Simulation summary

HSE06 predicts that NaZn3GaSe5 (P213) has a theoretical band gap of 2.34 eV.
HSE06 gives BaSr3Ti2Ge2O12 (P4/mmm) a theoretical band gap of 2.95 eV.